Mo vacancy near the interface of a-HfO2 on single-layer MoS2, depth 3.1 Å in the MoS2 monolayer from interface 2, 6 S neighbours
functional: HSE06+D3(BJ)
remark: one site in one model; the carrier is trapped on other atoms nearby; this method missed its lab check
isotropic Mo-95 hyperfine coupling of the atom with the most spin (charge state -3): 33.0 MHz